{"formula": "a-HfO₂-coated a-InGaZn₄O₇", "case": "Ga atom (bonded to 4 O at 1.83 to 1.94 Å; 2.8 Å from the defect's centre; 4.4 Å into the amorphous InGaZn4O7 from the interface) at an O vacancy (charge +2; 2.7 Å into the amorphous InGaZn4O7 from the interface) in a stack", "xc": "hybrid DFT (HSE06)", "remark": "one small model of the interface; includes a wider rearrangement of the stack", "intrinsic-atomic-orbital (IAO) charge of Ga (ground state) [e]": 0.97}